Calculated properties

1. cubic cuprous telluride, under an applied pressure of 3 GPa: DFT-PBE softest optical mode frequency at q = 0 (negative if unstable) 103.8 cm-1
2. CoCu in P3m1, (0001) in-plane biaxial strain of -0.75%: optB88-vdW magnetic moment per atom 0.76 μ_B/atom
3. SmSI-type hafnium nitride chloride, +1.5% biaxial strain in (0001), no Poisson relaxation: PBE+D3(BJ) low-frequency dielectric constant 11.0
4. AlBi₂FeO₆ in R3: DFT-PBE (remark: doubtful) reciprocal of the direction-averaged inverse hole effective mass 4.684 mₑ